Computed values

Task: estimate the r²SCAN result for SrAgO2 in Cmmm.
Answer: heat of formation -1.6 eV/atom

Task: estimate the MS2 result for ordered Sn0.5Ge0.125Si0.375 in R3m.
Answer: heat of formation 0.2 eV/atom

Q: What does HSE give for RbBa2SbO in P4/mmm?
A: The heat of formation is -1.5 eV/atom.

Q: What does PET-OMAD-S (machine-learned potential) give for Nb2Pd in P4/nmm?
A: The heat of formation is -0.2 eV/atom.

Task: estimate the r²SCAN result for Ba2CdWO6 in I4/m.
Answer: heat of formation -2.6 eV/atom

Task: estimate the r2SCAN+D3(BJ) result for In5PAs4 in I-4m2.
Answer: heat of formation -0.4 eV/atom

Task: estimate the PET-OMat-S (machine-learned potential) result for MgYAuGa in F-43m.
Answer: heat of formation -0.6 eV/atom

Task: estimate the r2SCAN+D3(BJ)-ATM result for LiAsF6 in Fm-3m.
Answer: heat of formation -2.6 eV/atom

Task: estimate the r²SCAN result for In2B2NSb3 in P3m1.
Answer: heat of formation 0.3 eV/atom

Task: estimate the HSE result for ordered In0.25Ga0.75As in Pmm2.
Answer: heat of formation -0.4 eV/atom

Q: What does LDA give for Cu2CdSiS4 in I-42m (remark: doubtful: it includes the strain energy of another functional's geometry)?
A: The heat of formation is -0.6 eV/atom.

Task: estimate the optB86b-vdW result for In3AlN3Sb in Cm (remark: doubtful: it includes the strain energy of another functional's geometry).
Answer: heat of formation -0.1 eV/atom

Q: What does optPBE-vdW give for KNaLiAsS4 in I-4?
A: The heat of formation is -1.0 eV/atom.

Task: estimate the revTPSS result for RbPbSbBr5Cl in P1 (remark: doubtful: it includes the strain energy of another functional's geometry).
Answer: heat of formation -1.1 eV/atom

Q: What does rVV10 give for Hf2Se3S in P-3m1?
A: The heat of formation is -1.4 eV/atom.

Task: estimate the r²SCAN result for AgCuZnSiTe2Se2 in P1.
Answer: heat of formation -0.3 eV/atom

Task: estimate the HSE result for Cd3Ag3Al2 in P-62m (remark: doubtful: it includes the strain energy of another functional's geometry).
Answer: heat of formation 0.1 eV/atom

Task: estimate the GGA-PBEsol result for Li5H4F in C2/m.
Answer: heat of formation -0.9 eV/atom

Q: What does r²SCAN give for NiRhPt4Al6 in I4/mmm?
A: The heat of formation is -0.9 eV/atom.

Task: estimate the GGA-PBEsol result for Zr3V3N4 in R32.
Answer: heat of formation -1.3 eV/atom

Task: estimate the HSE result for PtCu2Al in Pmm2 (remark: doubtful: it includes the strain energy of another functional's geometry).
Answer: heat of formation -0.5 eV/atom

Q: What does GGA-PBEsol give for KNaTa2O6 in Fm-3m?
A: The heat of formation is -2.7 eV/atom.

Q: What does LAK give for ordered Hf0.75Ti0.25C in Pmmm (remark: doubtful: it includes the strain energy of another functional's geometry)?
A: The heat of formation is -1.0 eV/atom.

Task: estimate the r²SCAN result for Hf2Ti2CN in Pm.
Answer: heat of formation -1.1 eV/atom

Task: estimate the GGA-PBEsol result for KRbSe in F-43m.
Answer: heat of formation -1.1 eV/atom

Q: What does rVV10 give for Bi4S4I3Cl in Cm?
A: The heat of formation is -0.7 eV/atom.

Q: What does PET-OMAD-S (machine-learned potential) give for Sc3InYN5 in R3m?
A: The heat of formation is -1.6 eV/atom.

Task: estimate the r²SCAN result for ordered Cs0.2Rb0.8Cl in Immm.
Answer: heat of formation -2.2 eV/atom

Task: estimate the GGA-PBEsol result for In3Bi2 in P-3m1.
Answer: heat of formation 0.0 eV/atom

Q: What does LDA give for ordered Zn0.25Hg0.75Te in R3m (remark: doubtful: it includes the strain energy of another functional's geometry)?
A: The heat of formation is -0.2 eV/atom.

Q: What does GGA-PBEsol give for Sc3Pd2Mg3Si in P-62m?
A: The heat of formation is -0.5 eV/atom.

Q: What does r2SCAN+rVV10 give for GaAlSb2 in I-42d?
A: The heat of formation is -0.2 eV/atom.